Calculated properties

Calculations on monoclinic Ca3VO4 in #13 with HSE06 hybrid DFT yield a net moment of 0.00 μB/atom. With HSEsol, we obtain for tetragonal YTaAs in #139 (ε_biax = +2.25% in the (001) plane) (remark: doubtful: the k-mesh, or the interpolation on it, may be too coarse) a density of states within about 0.2 eV of the Fermi level of 0.496 states/eV per atom. Calculations on Zr6Mn2FeRh3 in Cmmm with AM05 yield a density of states within about 0.4 eV of the Fermi level of 0.688 states/eV per atom. Calculations on orthorhombic SnSi5C6 in #25 with r2SCAN+rVV10 yield a theoretical smallest direct gap of 1.270 eV. With r2SCAN meta-GGA, we obtain for TiFeTe in F-43m a Poisson's ratio (Hill average) of 0.276, a longitudinal speed of sound in a polycrystal of 5.903 km/s, a transverse speed of sound in a polycrystal of 3.283 km/s and an elastic Debye temperature of 426.3 K. With r2SCAN meta-GGA, we obtain for monoclinic La5Ta2O12 in #12 (remark: doubtful: a missing or small moment may come from starting with too little spin, or none) a density of states within about 0.4 eV of the Fermi level of 0.093 states/eV per atom. With HSE06 hybrid DFT, we obtain for triclinic CaCrBr5Cl in #1 a theoretical band gap of 0.57 eV. Calculations on cubic ZrNiCuAl in #216 with rev-vdW-DF2 yield an elastic constant C44 of 57.16 GPa, a Poisson's ratio (Hill average) of 0.353, a longitudinal speed of sound in a polycrystal of 5.525 km/s, a transverse speed of sound in a polycrystal of 2.636 km/s and an elastic Debye temperature of 361.6 K. With PBEsol+DMFT, we obtain for tetragonal ScMnRuSi2 in #119 a largest lasting moment of a d shell in the paramagnet of 2.596 μB and a largest instantaneous moment of a d shell of 2.967 μB. Calculations on tetragonal KLiZnTe2 in #119 with r2SCAN+D3(BJ)-ATM yield a volume of 27.9 Å³/atom. Calculations on Mg2PI in R3m with HSE06 hybrid DFT yield a theoretical smallest direct gap of 2.591 eV. Calculations on theta-Al2Cu in #140 with DFT-LDA yield a density of states within about 0.4 eV of the Fermi level of 0.341 states/eV per atom. With r2SCAN+rVV10, we obtain for triclinic GaBr2I in #2 (under 2 GPa pressure) a volume of 30.6 Å³/atom. With PET-MAD-S 1.6 (machine-learned potential), we obtain for orthorhombic In6AsSb5 in #25 a bulk modulus of 45 GPa. With TM, we obtain for TaGe in P-6m2 a density of states within about 0.2 eV of the Fermi level of 0.419 states/eV per atom and a mean Fermi velocity of 6.529 10⁵ m/s. Calculations on Ag4Ti2SeSTe4 in Cm with r2SCAN meta-GGA (remark: doubtful: the cell and its end members may not have kept one structure) yield an energy of mixing from Ag2TiSeTe2 and Ag2TiSTe2 in the Cmc21 structure of 18.62 meV/atom.